DFT results

When Bᵢ diffusion in Zr (zirconium) in P6₃/mmc is calculated with PBEsol on rescaled r2SCAN geometries (remark: the same calculation in r2SCAN missed its lab check on diffusivities), the 3D migration energy barrier E_m without zero-point correction is 1.42 eV and the E_m for 3D diffusion (incl. r2SCAN ZPE) is 1.38 eV.
We ran PBEsol on rescaled r2SCAN geometries on Bᵢ diffusion in Ni₂Si (dinickel silicide) in Pnma (remark: not checked against measurements; reaching this path from the most stable site may cost more) and found that its 3D migration energy barrier E_m without zero-point correction is 1.04 eV and its E_m for 3D diffusion (incl. r2SCAN ZPE) is 1.00 eV.
We ran DFT-r2SCAN on Clᵢ diffusion in Pd₂Si (palladium silicide) in P6̄2m (path involves Pd kick-out, forming Cl_Pd) (remark: not checked against measurements; the whole cell distorts at a saddle, so it may depend much on the cell's size; the small cell strains the saddle, raising its energy; one hop wasn't confirmed by a DFT saddle, so a barrier may be higher; a lower path may have been missed) and found that its 3D migration energy barrier E_m without zero-point correction is 2.23 eV and its E_m (3D diffusion, with ZPE) is 2.23 eV.
We ran RPBE on rescaled r2SCAN geometries on Brᵢ diffusion in IrSi (iridium monosilicide) in Pnma (stable configuration: substitutional Br on the Si sublattice plus the ejected Si atom) (remark: not checked against measurements; the lowest interstitial has a host atom off its site, which may take a high barrier to reach; the small cell strains the interstitial, raising its energy; the small cell strains the saddle, raising its energy) and found that its 3D migration energy barrier E_m without zero-point correction is 1.53 eV and its E_m for 3D diffusion (incl. r2SCAN ZPE) is 1.53 eV.
We ran RPBE on rescaled r2SCAN geometries on Cᵢ diffusion in Ru₂Al₃ in I4/mmm (remark: not checked against measurements) and found that its 3D migration energy barrier E_m without zero-point correction is 1.72 eV and its E_m for 3D diffusion (incl. r2SCAN ZPE) is 1.68 eV.
When Fᵢ diffusion in Ta₂C (tantalum hemicarbide) in P3̄m1 is calculated with RPBE on rescaled r2SCAN geometries (remark: not checked against measurements), the 3D migration energy barrier E_m without zero-point correction is 4.96 eV and the E_m for 3D diffusion (incl. r2SCAN ZPE) is 4.95 eV.